Calculated properties

Within transition-state theory on r2SCAN+rVV10, the reaction Hf(NEtMe)4 → Hf(NEtMe)3* + NEtMe* (Hf(NEtMe)4 = tetrakis(ethylmethylamido)hafnium) at a full inhibitor layer of ethanol (bound by EtOH → C2H5O* + ½ H2; 4.7 per nm²), less one molecule per cell, on clean Cu(111) (supercell area 1.48 nm², p_gas = 10 Pa) (remark: not checked against measurements; a product has no bond to the surface, and might desorb; from a constrained structure, not a true saddle; includes a rearrangement of the surface; the inhibitors move aside, over an unknown barrier; the product can fall back, so it assumes a further step that takes 1 s; with estimated vibrations) is found to have a log10 of the net rate per site in s⁻¹, ignoring competing reactions (150 °C) of -3.0, a log10 of the net rate per site in s⁻¹, ignoring competing reactions (250 °C) of -5.3 and a log10 of the net rate per site in s⁻¹, ignoring competing reactions (350 °C) of -7.1.
Within transition-state theory on HSE06-D3(BJ)//r2SCAN+rVV10, the reaction O-H* + Hf(OtBu)4 → O-Hf(OtBu)3* + tBuOH (Hf(OtBu)4 = tetrakis(tert-butoxo)hafnium) at a full inhibitor layer of acetic acid (bound by AcOH + OH* → C2H3O2* + H2O; 3.4 per nm²) on amorphous SiO2 with 4.1 OH per nm² (1.45 nm² cell, gas at 10 Pa) (remark: not checked against measurements; an unconfirmed saddle; one patch of a glass that a learned potential made; the separated products may be too high; the slab has a lower form; with estimated vibrations) is found to have a log10 of the net rate per site in s⁻¹, ignoring competing reactions (150 °C) of -3.9, a log10 of the net rate per site in s⁻¹, ignoring competing reactions (250 °C) of -4.2 and a log10 of the net rate per site in s⁻¹, ignoring competing reactions (350 °C) of -4.4.
Within transition-state theory on HSE06-D3(BJ)//r2SCAN+rVV10, the reaction N-H* + HfCl4 → N-HfCl3* + HCl at a full inhibitor layer of 1,2,4-triazole (bound by triazole + NH2* → C2H2N3* + NH3; 3.4 per nm²) on amorphous Si₃N₄ with 4.3 NH₂ and 4.3 NH per 100 Å² of surface (supercell area 1.16 nm², p_gas = 10 Pa) (remark: not checked against measurements; its edge-sharing tetrahedra may be unusually reactive; one patch of a glass that a learned potential made; the slab has a lower form; with estimated vibrations) is found to have a log10 of the net rate per site in s⁻¹, ignoring competing reactions (150 °C) of -9.8, a log10 of the net rate per site in s⁻¹, ignoring competing reactions (250 °C) of -5.5 and a log10 of the net rate per site in s⁻¹, ignoring competing reactions (350 °C) of -3.6.
Within transition-state theory on ωB97M-V//r2SCAN+rVV10, the reaction O-[C6H11]* + Ru(EtCp)2 → O-Ru(EtCp)* + [C6H11]EtCp (Ru(EtCp)2 = bis(ethylcyclopentadienyl)ruthenium) at a full inhibitor layer of 3-hexyne (bound by hexyne + H* → C6H11*; 2.5 per nm²) on non-crystalline HfO₂ with 6.7 surface OH groups per square nanometer (supercell area 1.19 nm², p_gas = 10 Pa) (remark: not checked against measurements; an unconfirmed saddle; one patch of a glass that a learned potential made; the separated products may be too high; with estimated vibrations) is found to have a log10 of the net rate per site in s⁻¹, ignoring competing reactions (150 °C) of -39.0, a log10 of the net rate per site in s⁻¹, ignoring competing reactions (250 °C) of -31.9 and a log10 of the net rate per site in s⁻¹, ignoring competing reactions (350 °C) of -27.1.
Within transition-state theory on r2SCAN+rVV10, the reaction [C5H6O2]H* + AlMe2(OiPr) → [C5H6O2]AlMe(OiPr)* + CH4 (AlMe2(OiPr) = isopropoxodimethylaluminium) at a full inhibitor layer of acetylacetone (enol) (bound by Hacac → C5H7O2* + ½ H2; 2.5 per nm²) on clean Ru(0001) (supercell area 1.57 nm², p_gas = 10 Pa) (remark: not checked against measurements; with estimated vibrations) is found to have a log10 of the net rate per site in s⁻¹, ignoring competing reactions (150 °C) of -5.4, a log10 of the net rate per site in s⁻¹, ignoring competing reactions (250 °C) of -2.4 and a log10 of the net rate per site in s⁻¹, ignoring competing reactions (350 °C) of -2.2.
Within transition-state theory on rev-vdW-DF2//r2SCAN+rVV10, the reaction MoF6 → MoF5* + F* at a full inhibitor layer of acetic acid (bound by AcOH + OH* → C2H3O2* + H2O; 5.4 per nm²), less one molecule per cell, on non-crystalline Al₂O₃ with 7.2 surface OH groups per square nanometer (supercell area 1.11 nm², p_gas = 10 Pa) (remark: not checked against measurements; one patch of a glass that a learned potential made; other bonds change too; the product can fall back, so it assumes a further step that takes 1 s; the reference layer relaxed to a lower form; the slab has a lower form; with estimated vibrations) is found to have a log10 of the net rate per site in s⁻¹, ignoring competing reactions (250 °C) of -24.0, a log10 of the net rate per site in s⁻¹, ignoring competing reactions (400 °C) of -21.5 and a log10 of the net rate per site in s⁻¹, ignoring competing reactions (550 °C) of -19.8.
Within transition-state theory on r2SCAN+rVV10, the reaction [C2H6N]* + HfI4 → I* + [C2H6N]HfI3 at a full inhibitor layer of bis(dimethylamino)dimethylsilane (bound by SiMe2(NMe2)2 → SiC4H12N* + C2H6N*; 1.3 per nm²) on clean W(110) (supercell area 1.48 nm², p_gas = 10 Pa) (remark: not checked against measurements; an unconfirmed saddle; with estimated vibrations) is found to have a log10 of the net rate per site in s⁻¹, ignoring competing reactions (150 °C) of -4.1, a log10 of the net rate per site in s⁻¹, ignoring competing reactions (250 °C) of -3.5 and a log10 of the net rate per site in s⁻¹, ignoring competing reactions (350 °C) of -3.1.